| crystal | case | functional | remark | heaped or upright form energy, taken relative to the flat-lying form [eV] |
|---|---|---|---|---|
| cluster of 3 Bi atoms on the clean rutile TiO₂(110) surface | before reaction with the surface | r2SCAN+rVV10 | this method missed its lab check; depends on the slab's thickness | 1.18 |
| RuAl(110)-supported Re_2 cluster (bare support) | before reaction with the surface | PBEsol | the same calculation in r2SCAN+rVV10 missed its lab check | 3.71 |
| Sn_4/CH₃–Si(111) (one CH₃ on each top-layer Si atom) | before reaction with the surface | HSE06+D3(BJ)//r2SCAN+rVV10 | the same calculation in r2SCAN+rVV10 missed its lab check | 0.29 |
| Mn_5 on clean C54 TiSi₂(001) | before reaction with the surface | RPBE | the same calculation in r2SCAN+rVV10 missed its lab check; rests on an intact structure that is metastable against reacting with the surface; the thin slab distorts; the surface is metastable, as it has a lower form | 0.27 |
| ZrN(100)-supported Sb_4 cluster (bare support) | before reaction with the surface | r2SCAN+rVV10 | this method missed its lab check; the program warned about an electronic state | 0.76 |
| a 4-atom Ta cluster on β-Si3N4(10-10) with 4.5 NH2 and 4.5 NH per nm² | unreacted with the surface | r2SCAN+rVV10 | this method missed its lab check; may include a change of the surface itself; rests on an intact structure that is metastable against reacting with the surface; the flat form isn't level | -1.23 |
| Bi4/Ag(111) | before reaction with the surface | PBEsol | the same calculation in r2SCAN+rVV10 missed its lab check | 1.39 |
| Mn5/Al(111) | before reaction with the surface | RPBE | the same calculation in r2SCAN+rVV10 missed its lab check; rests on an intact structure that is metastable against reacting with the surface | 0.32 |
| cluster of 6 manganese atoms on an octahedrally coordinated (1T) PtSe₂ monolayer | before reaction with the surface | r2SCAN+rVV10 | this method missed its lab check; rests on an intact structure that is metastable against reacting with the surface; its magnetic state differs between methods; the flat form isn't level | -0.58 |
| cluster of 3 tungsten atoms on hydroxylated monoclinic HfO₂(-111) with terminal and bridging OH densities of 2.3 and 2.3 per nm² | before reaction with the surface | rev-vdW-DF2 | the same calculation in r2SCAN+rVV10 missed its lab check; rests on an intact structure that is metastable against reacting with the surface | 0.60 |
| a 4-atom Nb cluster on monolayer WS2 | unreacted with the surface | r2SCAN+rVV10 in VASP | this method missed its lab check | -0.77 |
| GaAs(110)-supported Re_6 cluster (bare support) | before reaction with the surface | r2SCAN+rVV10 | this method missed its lab check; may include a change of the surface itself; a larger cell may hold a lower, longer shape; rests on an intact structure that is metastable against reacting with the surface; the flat form isn't level | -2.35 |